formula; case; method; remark; lg of the substrate-to-substrate uptake rate ratio, W(110) divided by SiO2, T = 250 °C; lg of the substrate-to-substrate uptake rate ratio, W(110) divided by SiO2, T = 350 °C
bare W(110) surface relative to amorphous SiO2 with 4.1 OH nm⁻²; initial uptake of bis(acetylacetonato)dicarbonylruthenium with no inhibitor, P_prec = 10 Pa; transition-state theory on r2SCAN+rVV10 (no better than guessing on published processes); "this method missed its lab check on sticking probabilities; first steps on ideal surfaces, not a film's selectivity; one patch of a glass that a learned potential made; the slab has a lower form; this approach missed its lab check on selectivity; uptake on SiO2 is rough; uptake on W(110) may be too high"; 11.9; 10.4